{"compound": "cubic indium monoarsenide", "space_group": "F-43m, cubic", "method": "r2SCAN meta-GGA", "longitudinal elastic wave velocity [km/s]": 4.16, "vT [km/s]": 2.28, "Debye temperature (ΘD) [K]": 246, "observed": "longitudinal speed of sound 4.2 km/s, transverse speed of sound 2.35 km/s, Debye temperature 249 K (sphalerite)"}